Computed values

Formula & System & Functional & Average Born effective charge of Sr [e] & Average Born effective charge of Zr [e] & Average Born effective charge of W [e] & Average Born effective charge of O [e] \\
\hline
polar orthorhombic (Pca21) ZrO2 with Sr on 6.25% of the cation sites and W on 6.25% of the cation sites & stress-free, one quasi-random Zr28Sr2W2O64 cell & r2SCAN+rVV10 & 2.64 & 5.40 & 6.73 & -2.66 \\